Simulation summary

Within HSE06, As6BiK3Se12 (P-3) (+2% uniaxial strain along [1-100]) is found to have a calculated smallest direct gap of 2.094 eV.
VMo3S7Se (P3m1) (on the lattice of NbMo3S7Se) was studied in rVV10, where its elastic constant C13 equals 9.41 GPa, its elastic constant C33 equals 46.16 GPa, its elastic constant C44 equals 11.26 GPa, its largest spin moment on one atom equals 0.809 μB and its Poisson's ratio (Hill average) equals 0.241.
Within PBEsol, BiLa4Mg4O2Sb3 (Amm2) is found to have a formation energy of -1.37 eV per atom.
Within PBEsol, CoIr2Zn (P4mm) is found to have a density of 16.33 g/cm³, a mean distance to the nearest neighbour of 2.572 Å, a lattice constant a of 2.695 Å, a lattice constant c of 7.120 Å and a mean distance from the Ir site to its 12 nearest neighbours of 2.661 Å.
cobalt palladium nickel silicide (CoPdNi2Si4) (Pm) (-1.5% biaxial strain in the (001) plane) was studied in PET-MAD-S 1.6 (machine-learned potential), where its volume equals 12.3 Å³ per atom.
Within BEEF-vdW, calcium cadmium nitride (Ca6Cd2N) (Fm-3m) (+1% biaxial strain in the (111) plane) is found to have a density of states within about 0.2 eV of the Fermi level of 0.808 states/eV per atom, an energy relative to the unstrained cell of 1.079 meV/atom and a mean in-plane stress, positive in tension of 0.628 GPa.
Within AM05, MnFe2Co2 (Fmm2) is found to have a density of states within about 0.2 eV of the Fermi level of 1.359 states/eV per atom, a spin polarisation near the Fermi level of -7.95 % and a largest spin moment on one atom of 2.522 μB.
Within r2SCAN, BaZrN2 (R-3m) (-1.6% biaxial strain in the (10-10) plane) (remark: doubtful: the average over energy may be far from the value at the Fermi level itself, and can even change the other way) is found to have a density of states within about 0.2 eV of the Fermi level of 0.082 states/eV per atom.